[HSE06] H interstitial near the nitrided SiO2/4H-SiC interface on the polar faces, depth 0.2 Å in a-SiO2 from interface 2, C-face 4H-SiC(000-1)/nitrided SiO2, binds to 1 N in charge state +1 and to 1 C in charge state -1 (remark: one site in one model; its rebonding leaves an atom further out short of a bond): total spin magnetisation in charge state 0 = 1 μ_B, nearest-neighbor distance of the H atom, to C, charge state 0 = 1.095 angstrom, intrinsic atomic orbital charge, H atom, q = 0 = 0.21 e, max. Hirshfeld spin per atom (C, q = 0) = 0.55 μ_B
[r2SCAN ΔSCF] a-In–Ga–Zn–O with cation ratio In:Ga:Zn = 1:2:1, Zn atom (neighbours O at 1.92, 1.95 and 2.02 Å; H at 1.80 and 1.89 Å; nearest metal Ga at 3.11 Å; 1.79 Å from the defect) at an O vacancy holding two H (charge 0; as two H on metals; the missing O was bonded to 1 In, 1 Ga and 1 Zn; nearest metals Zn at 1.8 Å, Ga at 2.1 Å, In at 2.6 Å, Ga at 3.1 Å and Ga at 3.2 Å) (remark: not checked against measurements; a learned potential made the glass): ΔBE(Zn 2p) relative to the Zn mean in the defect-free film = -0.06 eV
[RPBE on r2SCAN geometries] an extra Ag atom in amorphous W50Si20N30, relaxed from the largest voids, mean over sites (remark: not checked against measurements; a learned potential made the glass; the glass settled further at some sites): solution energy relative to bulk Ag = 1.70 eV
[LAK on r2SCAN geometries] amorphous In-Zn-O with In:Zn = 5:1, O atom (bonded to 3 In at 2.06 to 2.08 Å), defect-free quenched configuration #6 (remark: such values missed their lab check; a learned potential made the glass): electric quadrupole coupling constant C_Q of the O-17 nucleus = 2.04 MHz